Calculated properties

We ran r2SCAN meta-GGA on decohesion at a (111) layer of sulfur atoms substituting for silicon in Si (space group Fd-3m, cubic) (1 S per 4 primitive in-plane unit cells (planar density 1.95 × 10¹⁴ cm⁻²), electrically neutral cell, cleaved between layers initially 2.36 Å apart, S on the relaxed fracture surface) (remark: may depend on the slab's thickness; may be a surface state) and found that its ionization potential (IP) of the highest occupied state for the S-decorated surface is 5.43 eV. We ran r2SCAN meta-GGA on an O atom (bonded to 3 In; 3.01 Å from the defect) at an O vacancy (charge +2; the missing O was bonded to 3 In; nearest metals In at 2.5 Å, In at 2.7 Å, In at 2.8 Å, In at 2.9 Å and In at 3.6 Å) in In2O3 in the amorphous phase (remark: not checked against measurements; a learned potential made the glass; without the cell's charged background, about 0.2 eV higher per unit of positive charge; with the core hole its sign may differ) and found that its O 1s BE shift (initial state only) vs. mean O BE of the defect-free film is 0.32 eV and its initial-state ΔBE(O 1s) vs. the same atom without the defect is 0.26 eV. We ran RPBE + Boltzmann transport with electron-phonon scattering on MgZr2 (space group R-3m, rhombohedral) (remark: the same calculation in r2SCAN missed its lab check on Hall coefficients for a constant mean free path; so anisotropic that a polycrystal's value can lie far from the mean; the functionals disagree on the Hall coefficient's sign) and found that its weak-field ordinary Hall coefficient at 295 K with the magnetic field along the a axis is -7.93 ×10⁻¹⁰ m³/C, its RH (ordinary, B → 0, B ∥ c, T = 295 K, negative if electron-like) is -8.21 ×10⁻¹⁰ m³/C, its direction-averaged ordinary low-field Hall coefficient RH at 295 K (negative for electrons) is -8.02 ×10⁻¹⁰ m³/C and its μ_Hall (295 K, e-ph scattering only, from direction-averaged quantities) is 15 cm²/Vs. When *CH2NH2 → *CH2 + *NH2 on the Si-terminated (112) facet of tetragonal-phase MoSi2 is calculated with r²SCAN+rVV10//rev-vdW-DF2 (remark: the same calculation in rev-vdW-DF2 missed its lab check), the ETS − EIS, with the adsorbed reactant as initial state is 1.05 eV. We ran r2SCAN meta-GGA on Ge substituting for Al (Ge_Al) in w-AlN (defect charge of +1) and found that its average net Bader charge of 4 nitrogen atoms at a distance of 1.9 Å from the defect centre is -2.14 e, its Bader partial charge q on one nitrogen atom lying 3.1 Å from the defect center is -2.41 e and its average net Bader charge of 11 aluminum atoms at a distance of 3.1 Å from the defect centre is 2.41 e. When one He atom in InGaZnO4 glass (lowest-energy site in one cell, centered 1.35 Å from the nearest atom of the pristine glass, shortest contact He–O 2.55 Å) is calculated with rev-vdW-DF2 on r²SCAN+rVV10 geometries (remark: not checked against measurements; a learned potential made the glass; bonds of the glass change), the dissolution energy (referenced to the free gas, negative if favorable) is 0.25 eV. When a C atom (in C12H16HfN; bonded to H, 2 C and Hf; one of 8 alike) of the adsorbed product of the step O-Hf(MeCp)2(OMe)* + NH3 → O-Hf(MeCp)2(NH2)* + MeOH (earlier: Hf(MeCp)2Me(OMe) binds at O-H and loses Me as CH4) on α-cristobalite SiO2(101) with 4.9 single silanols per nm² (coverage 0.61 per nm²) is calculated with r²SCAN ΔSCF on r²SCAN+rVV10 geometries (remark: its lab check passed, but had no case like this; the product may have lower forms), the carbon 1s ionisation energy referred to the adsorbate-free surface's vacuum level after calibration against a single measured line is 290.13 eV. We ran rev-vdW-DF2 on ligand transfer from Al(CH3CH(CH2)CH3)3Cl* to Ta(CH3)3Cl* giving Al(CH3CH(CH2)CH3)2Cl* and Ta(CH3CH(CH2)CH3)(CH3)3Cl* on Al-terminated Al3Ta(110) (remark: this method missed its lab check) and found that its ΔE‡ from the separately adsorbed reactants is 2.47 eV. We ran transition-state theory on optB88-vdW//r²SCAN+rVV10 (no better than guessing on published processes) on the initial uptake of isopropoxodimethylaluminium after the inhibitor acetic acid (100 Pa; a full layer wherever it stays) on clean Ru(0001) surface versus an a-Al2O3 surface with 7.2 OH groups per nm² (10 Pa precursor partial pressure) (remark: r2SCAN+rVV10 missed its lab check on sticking probabilities; first steps on ideal surfaces, not a film's selectivity; one patch of a glass that a learned potential made; the limits are for a further step that takes 1 s or no time; the slab has a lower form; this approach missed its lab check on selectivity; uptake on Al2O3 may be too low; uptake on Ru(0001) may be too low) and found that its lower estimate of log10 of the relative uptake rate, Ru(0001) vs. Al2O3, at T = 150 °C is 4.8 and its upper limit of log10(R_Ru(0001)/R_Al2O3) for uptake at 150 °C is 6.0. When the reaction Hf(NMe2)4 → Hf(NMe2)3* + NMe2* (Hf(NMe2)4 = tetrakis(dimethylamido)hafnium) at a full inhibitor layer of trichloro(propyl)silane (bound by Si(nPr)Cl3 → SiC3H7Cl2* + Cl*; 2.0 per nm²) on bare (111) face of copper (cell footprint 1.48 nm², gas pressure set to 10 Pa) is calculated with transition-state theory on rev-vdW-DF2//r²SCAN+rVV10 (remark: not checked against measurements; the inhibitors move aside, over an unknown barrier; with estimated vibrations), the log10 k_fwd (k_fwd in s⁻¹, adsorbed reactant) at 250 °C is 1.0. When a C atom (in C6H14NSi; bonded to 3 H and C; one of 4 alike) of reacted SiH3(NiPr2) (split into C6H14NSi (on O and Ru) and 3 × H (on Ru)) on (2×2)-O/Ru(0001) (0.25 ML, hcp hollow) (coverage = 0.99/nm2) is calculated with r²SCAN+rVV10 (remark: other products may be lower), the C–H bond length is 1.09 Å, the C-C bond distance is 1.53 Å and the z coordinate relative to the highest non-hydrogen atom of the slab without adsorbate is 3.4 Å. When Ge substituting for Hf (Ge_Hf) in zircon-type HfO4Si is calculated with HSE06 hybrid DFT (remark: a further charge may be stable), the lower limit of the stable charge states is -2 e. When the addition MoO2Br2(g) + CH4(g) → Mo(CH3O)(OH)Br2(g) is calculated with ωB97X-D3(BJ), the Hirshfeld partial charge on the Mo atom of the first reactant is 0.83 e, the length of the reacting H–C bond in the second reactant is 1.10 Å and the Mayer bond order (MBO) of the reactive H–C bond in the second reactant is 1.00. When the reaction 2 RuCl4(g) + 17 SiH2Cl2(g) → Ru2Si3(s) + 14 SiHCl3(g) + 10 H2(g) is calculated with CCSD(T) with measured sublimation enthalpies and rev-vdW-DF2's formation energy of the solid, the enthalpy of reaction at 298 K is -16.56 eV. We ran RPBE//rev-vdW-DF2 on the cyclo[C(CH2CH3)(SiCl)CHCHCHCH] ring adsorbed on Si-terminated IrSi(011) (b < a < c setting) (remark: the same calculation in rev-vdW-DF2 missed its lab check) and found that its E_f (vs. CH4(g), SiH4(g), HCl(g), H2(g)) is 6.74 eV. When the gas-phase reaction WOF4 + NH3 → WOF3(NH2) + HF is calculated with CCSD(T)//PBE0-D3(BJ) (remark: not checked against measurements), the enthalpy of reaction at 298 K is 51.8 kJ/mol.